Simulation summary

GGA-PBEsol gives a thin (100)-oriented layer of MoFePtNi (film thickness ~7 Å) a workfunction of 4.8 eV.
AM05 predicts that the Sc$_{3}$AuAl$_{2}$ (110) surface (space group P4/mmm) (7.2 Å thick film) has a workfunction of 3.5 eV.
r²SCAN+SOC gives Sb$_{\mathrm{Se}}$ in CuGePSe (space group R3m) (1 out of 13) (remark: doubtful: it includes the strain energy of another functional's geometry) a ΔE$_{sub}$ of 1.6 eV.
HSEsol predicts that Ta$_{\mathrm{Nb}}$ (site 1 of 2) in NbIr (space group Pmma) (1 out of 12) has a DOS within ~0.4 eV of E$_{F}$ of 0.661 states/eV per atom.
r²SCAN gives V$_{\mathrm{Na}}$[0] (site 1 of 2) in Na$_{2}$CaSnBr$_{6}$ (space group R3) (supercell of 30 atoms) an average outward breathing displacement of the defect's nearest neighbours of 0.071 Å and a max. displacement of host atoms of 0.255 Å.
HSE gives the LaSc$_{5}$Zn$_{4}$ (110) surface (space group P4/mmm) (4.7 Å thick film) a DOS within ~0.2 eV of E$_{F}$ of 0.877 states/eV per atom.
r²SCAN+SOC gives Sc$_{\mathrm{Y}}$[0] in YSc$_{2}$Cu (space group Cmcm) (32-atom supercell, elemental reference states) (remark: doubtful: it includes the strain energy of another functional's geometry) a defect formation enthalpy ΔH$_{f}$ of 0.2 eV.
HSE gives Pb substituting for Sc in K3ScCl6 (space group R-3) (1 in 4) a calculated max. energy gap near E$_{F}$ of 3.319 eV, a calculated ε(lowest unoccupied) − ε(highest occupied) of 0.846 eV, a net spin magnetisation per cell of 1 Bohr magnetons and a largest single-site spin moment (m$_{max}$) of 0.235 Bohr magnetons.